Simulation summary

## rock-salt CaS in Fm-3m, +2.4% uniaxial strain along [001], other dimensions held
HSE06@PBE results
theoretical minimum direct energy gap: 4.410 eV
measured: unstrained CaS (Fm-3m): smallest direct gap = 5.3 eV

## Ti2AlN in P63/mmc, -1.2% biaxial strain in the (0001) plane
DFT-PBEsol results
N(E) within ~0.2 eV of E_F: 0.454 states/eV per atom
strain energy: 4.130 meV/atom
mean in-plane normal stress in the tension-positive convention: -4.328 GPa